| compound | case | functional | remark | result |
|---|---|---|---|---|
| amorphous mixed oxide of indium, gallium and zinc in the atomic proportions 1:2:1 | H atom (neighbours Zn at 1.71 Å (which has 3 O), In at 1.98 Å (4 O); nearest O at 2.72 and 2.80 Å) at an O vacancy holding one H (charge 0; as H on metal; the missing O was bonded to 1 In, 1 Ga and 1 Zn; nearest metals Zn at 1.7 Å, Ga at 2.0 Å, In at 2.6 Å, Ga at 3.1 Å and Ga at 3.3 Å) | LAK on r2SCAN geometries | not checked against measurements; a learned potential made the glass; it may ionize in a larger cell; this form is never the stable one in HSE06 | ¹H isotropic hyperfine parameter a 90 MHz; principal value of A(¹H) with the smallest magnitude 82.0 MHz; principal ¹H hyperfine coupling constant of intermediate magnitude 82.0 MHz; largest-magnitude principal value of the ¹H hyperfine tensor 105 MHz |
| amorphous mixed oxide of indium, gallium and zinc in the atomic proportions 3:1:1 | H atom (neighbours Zn at 1.74 Å (which has 3 O), In at 1.93 Å (5 O); nearest O at 2.46 and 2.49 Å) at an O vacancy holding one H (charge 0; as H on metal; the missing O was bonded to 2 In and 1 Zn; nearest metals In at 1.9 Å, Zn at 2.0 Å, In at 2.5 Å, Ga at 3.3 Å and In at 3.5 Å) | HSE06 on r2SCAN geometries | not checked against measurements; a learned potential made the glass; it may ionize in a larger cell; this form is never the stable one in HSE06 | ¹H isotropic hyperfine parameter a 62.2 MHz; principal value of A(¹H) with the smallest magnitude 58.9 MHz; principal ¹H hyperfine coupling constant of intermediate magnitude 59.4 MHz; largest-magnitude principal value of the ¹H hyperfine tensor 68.2 MHz |
| a-InGaZnO4 (cooling rate 3 K/ps) | H atom (neighbours Zn at 1.52 Å (which has 3 O), Zn at 2.11 Å (4 O); nearest O at 2.14 and 2.54 Å) at an O vacancy with one H 2.8 Å away (charge 0; as H on metal; the missing O was bonded to 1 Ga and 3 Zn; the metals nearest to the vacant site are Zn at 1.9 Å, In at 2.2 Å, Zn at 2.6 Å, Zn at 2.7 Å and Zn at 3.1 Å) | LAK on r2SCAN geometries | not checked against measurements; a learned potential made the glass; it may ionize in a larger cell; this form is never the stable one in HSE06 | ¹H isotropic hyperfine parameter a 39.1 MHz; principal value of A(¹H) with the smallest magnitude 37.7 MHz; principal ¹H hyperfine coupling constant of intermediate magnitude 38.3 MHz; largest-magnitude principal value of the ¹H hyperfine tensor 41.2 MHz |
| amorphous In-Zn-O with In:Zn = 1:5 | H atom (neighbours Zn at 1.57 Å (which has 3 O), Zn at 1.74 Å (3 O); nearest O at 2.41 and 2.48 Å) at an O vacancy with one H 2.0 Å away (charge 0; as H on metal; the missing O was bonded to 4 Zn; the metals nearest to the vacant site are Zn at 1.9 Å, Zn at 1.9 Å, Zn at 2.3 Å, Zn at 2.4 Å and Zn at 3.4 Å) | HSE06 on r2SCAN geometries | not checked against measurements; a learned potential made the glass; it may ionize in a larger cell; this form is never the stable one in HSE06 | ¹H isotropic hyperfine parameter a 41.9 MHz; principal value of A(¹H) with the smallest magnitude 39.5 MHz; principal ¹H hyperfine coupling constant of intermediate magnitude 39.8 MHz; largest-magnitude principal value of the ¹H hyperfine tensor 46.6 MHz |
| amorphous Ga2O3 (a-Ga2O3) | H atom (neighbours Ga at 1.58 Å (which has 2 O); nearest O at 2.26 and 2.66 Å) at an O vacancy with one H 2.1 Å away (charge 0; as H on metal; the missing O was bonded to 2 Ga; the metals nearest to the vacant site are Ga at 1.2 Å, Ga at 2.2 Å, Ga at 3.2 Å, Ga at 3.5 Å and Ga at 3.5 Å) | r²SCAN | not checked against measurements; a learned potential made the glass; this form is never the stable one in HSE06 | ¹H isotropic hyperfine parameter a 311 MHz; principal value of A(¹H) with the smallest magnitude 307 MHz; principal ¹H hyperfine coupling constant of intermediate magnitude 312 MHz; largest-magnitude principal value of the ¹H hyperfine tensor 314 MHz |
| amorphous Ga-Zn oxide (Ga:Zn = 1:2) | H atom (neighbours Ga at 1.64 Å (which has 4 O), Zn at 1.73 Å (4 O); nearest O at 2.48 and 2.54 Å) at an O vacancy with one H 2.9 Å away (charge 0; as H on metal; the missing O was bonded to 1 Ga and 3 Zn; the metals nearest to the vacant site are Zn at 1.7 Å, Zn at 1.9 Å, Ga at 3.4 Å, Zn at 3.4 Å and Ga at 3.6 Å) | r²SCAN | not checked against measurements; a learned potential made the glass; this form is never the stable one in HSE06 | ¹H isotropic hyperfine parameter a 11.8 MHz; principal value of A(¹H) with the smallest magnitude 10.0 MHz; principal ¹H hyperfine coupling constant of intermediate magnitude 10.3 MHz; largest-magnitude principal value of the ¹H hyperfine tensor 15.2 MHz |
| amorphous In-Ga-O with In:Ga = 1:2 | H atom (neighbours Ga at 1.66 Å (which has 4 O), In at 2.10 Å (6 O); nearest O at 2.53 and 2.60 Å) at an O vacancy holding one H (charge 0; as H on metal; the missing O was bonded to 2 In and 2 Ga; nearest metals Ga at 1.7 Å, Ga at 2.3 Å, In at 2.4 Å, In at 2.6 Å and Ga at 3.6 Å) | LAK on r2SCAN geometries | not checked against measurements; a learned potential made the glass; it may ionize in a larger cell; this form is never the stable one in HSE06 | ¹H isotropic hyperfine parameter a 8.5 MHz; principal value of A(¹H) with the smallest magnitude 7.7 MHz; principal ¹H hyperfine coupling constant of intermediate magnitude 7.8 MHz; largest-magnitude principal value of the ¹H hyperfine tensor 9.9 MHz |
| amorphous mixed oxide of indium, gallium and zinc in the atomic proportions 2:1:2 | H atom (neighbours Zn at 1.69 Å (which has 2 O), In at 1.84 Å (4 O); nearest O at 2.78 and 2.79 Å) at an O vacancy holding one H (charge 0; as H on metal; the missing O was bonded to 2 In and 1 Zn; nearest metals Zn at 1.8 Å, In at 2.2 Å, In at 2.3 Å, Zn at 2.9 Å and Ga at 3.5 Å) | HSE06 on r2SCAN geometries | not checked against measurements; a learned potential made the glass; it may ionize in a larger cell; this form is never the stable one in HSE06 | ¹H isotropic hyperfine parameter a 28.4 MHz; principal value of A(¹H) with the smallest magnitude 21.4 MHz; principal ¹H hyperfine coupling constant of intermediate magnitude 21.6 MHz; largest-magnitude principal value of the ¹H hyperfine tensor 42.2 MHz |
| amorphous In-Ga-Zn oxide (In:Ga:Zn = 2:3:1) | H atom (neighbours In at 1.97 Å (which has 3 O), In at 2.07 Å (5 O); nearest O at 2.40 and 2.69 Å) at an O vacancy with one H 2.3 Å away (charge 0; as H on metal; the missing O was bonded to 2 In and 1 Ga; the metals nearest to the vacant site are Ga at 1.7 Å, In at 1.8 Å, In at 2.5 Å, Ga at 2.9 Å and Zn at 3.1 Å) | r²SCAN | not checked against measurements; a learned potential made the glass; this form is never the stable one in HSE06 | ¹H isotropic hyperfine parameter a 368 MHz; principal value of A(¹H) with the smallest magnitude 364 MHz; principal ¹H hyperfine coupling constant of intermediate magnitude 365 MHz; largest-magnitude principal value of the ¹H hyperfine tensor 376 MHz |
| amorphous In-Ga-O with In:Ga = 3:1 | H that isn't a hydroxyl's at an O vacancy holding one H (charge 0; with one electron trapped on metals) | LAK on r2SCAN geometries | not checked against measurements; a learned potential made the glass; such forms are almost never the stable ones; some sites may ionize in a larger cell | isotropic part of the hydrogen-1 hyperfine tensor averaged over 6 sites 28 MHz; ¹H isotropic hyperfine coupling a_iso (lowest of 6 sites) 2.0 MHz; A_iso(¹H) (maximum of 6 sites) 85 MHz; 1σ(A_iso) for ¹H over 6 sites 30 MHz |
| amorphous In-Ga oxide (In:Ga = 1:1) | H that isn't a hydroxyl's at an O vacancy holding one H (charge 0; with one electron trapped on metals) | LAK on r2SCAN geometries | not checked against measurements; a learned potential made the glass; such forms are almost never the stable ones; some sites may ionize in a larger cell; some sites have a separate and much higher structure than the next lower charge's | isotropic part of the hydrogen-1 hyperfine tensor averaged over 12 sites 39 MHz; ¹H isotropic hyperfine coupling a_iso (lowest of 12 sites) 6.0 MHz; A_iso(¹H) (maximum of 12 sites) 126 MHz; 1σ(A_iso) for ¹H over 12 sites 42 MHz; mean isotropic hyperfine coupling constant of ¹H over the 3 sites bonded to 2 In 48 MHz; isotropic ¹H hyperfine coupling, mean over the 5 sites where it's bonded to 1 In and 1 Ga 17 MHz |